First-principles data

HSE06 gives Fr4Zn2Cd2SbAs3 in Imm2 a calculated energy band gap of 0.00 eV.
HISS predicts that the (10-11) surface plane of MgBe2N2 (magnesium beryllium nitride) in P-3m1, #164 (d_slab = 11.4 Å) has a calculated energy band gap of 4.14 eV.